{"compound": "AgAlTe2 (silver aluminum telluride)", "space_group": "I-42d", "method": "r2SCAN+rVV10 shifted to the HSE06 gap", "n_∞": 2.72, "ion-clamped dielectric constant": 7.42, "n at 589 nm": 3.06, "optical birefringence (λ → ∞)": 0.032, "birefringence at 589 nm": 0.025, "optical absorption edge at 1 μm⁻¹ (direct transitions only) [eV]": 2.30}
{"compound": "KZnP", "space_group": "P63/mmc", "method": "r2SCAN shifted to the HSE06 gap", "n_∞": 2.60, "ion-clamped dielectric constant": 6.75, "n at 589 nm": 2.97, "optical birefringence (λ → ∞)": 0.636, "birefringence at 589 nm": 0.955, "optical absorption edge at 1 μm⁻¹ (direct transitions only) [eV]": 1.72}
{"compound": "K3PH6", "space_group": "Cmc21", "method": "r2SCAN shifted to the HSE06 gap", "n_∞": 1.66, "ion-clamped dielectric constant": 2.76, "n at 589 nm": 1.71, "optical birefringence (λ → ∞)": 0.074, "birefringence at 589 nm": 0.092, "Abbe value": 18}
{"compound": "CuAl2Br8", "space_group": "C2/m", "method": "r2SCAN+rVV10 shifted to the HSE06 gap", "n_∞": 1.88, "ion-clamped dielectric constant": 3.52, "n at 589 nm": 2.09, "optical birefringence (λ → ∞)": 0.166, "birefringence at 589 nm": 0.263, "optical absorption edge at 1 μm⁻¹ (direct transitions only) [eV]": 2.15}
{"compound": "TaAgCs2S4", "space_group": "Fddd", "method": "r2SCAN+rVV10 shifted to the HSE06 gap", "n_∞": 2.08, "ion-clamped dielectric constant": 4.33, "n at 589 nm": 2.18, "optical birefringence (λ → ∞)": 0.101, "birefringence at 589 nm": 0.118, "Abbe value": 15}
{"compound": "TiCoTlS3", "space_group": "P2_1/m", "method": "r2SCAN shifted to the HSE06 gap", "n_∞": 3.33, "ion-clamped dielectric constant": 11.1, "n at 589 nm": 3.82, "optical birefringence (λ → ∞)": 0.675, "birefringence at 589 nm": 1.100, "optical absorption edge at 1 μm⁻¹ (direct transitions only) [eV]": 1.16}
{"compound": "InNaBr2", "space_group": "Fd-3m", "method": "r2SCAN+rVV10 shifted to the HSE06 gap", "n_∞": 2.05, "ion-clamped dielectric constant": 4.21, "n at 589 nm": 2.16, "Abbe value": 13, "optical absorption edge at 1 μm⁻¹ (direct transitions only) [eV]": 3.58, "theoretical optical absorption onset relative to E_g [eV]": 0.66}
{"compound": "NpInCuSe3", "space_group": "Cmcm", "method": "r2SCAN+rVV10 shifted to the HSE06 gap", "n_∞": 3.22, "ion-clamped dielectric constant": 10.3, "n at 589 nm": 3.19, "optical birefringence (λ → ∞)": 0.208, "birefringence at 589 nm": 0.486, "optical absorption edge at 1 μm⁻¹ (direct transitions only) [eV]": 1.13}
{"compound": "VCaF4", "space_group": "C2/c", "method": "r2SCAN+U shifted to the HSE06 gap", "n_∞": 1.52, "ion-clamped dielectric constant": 2.32, "n at 589 nm": 1.53, "optical birefringence (λ → ∞)": 0.011, "birefringence at 589 nm": 0.010, "Abbe value": 67}
{"compound": "AsClF2", "space_group": "Ama2", "method": "r2SCAN+rVV10 shifted to the HSE06 gap", "n_∞": 1.70, "ion-clamped dielectric constant": 2.88, "n at 589 nm": 1.72, "optical birefringence (λ → ∞)": 0.240, "birefringence at 589 nm": 0.267, "Abbe value": 35}
{"compound": "MoSI", "space_group": "F-43m", "method": "r2SCAN shifted to the HSE06 gap", "n_∞": 3.02, "ion-clamped dielectric constant": 9.10, "n at 589 nm": 3.54, "optical absorption edge at 1 μm⁻¹ (direct transitions only) [eV]": 2.12, "theoretical optical absorption onset relative to E_g [eV]": 0.41, "optical absorption edge at 10 μm⁻¹ (direct transitions only) [eV]": 2.45}
{"compound": "SrRbCsI4", "space_group": "I4mm", "method": "r2SCAN+rVV10 shifted to the HSE06 gap", "n_∞": 1.74, "ion-clamped dielectric constant": 3.02, "n at 589 nm": 1.78, "optical birefringence (λ → ∞)": 0.010, "birefringence at 589 nm": 0.011, "Abbe value": 24}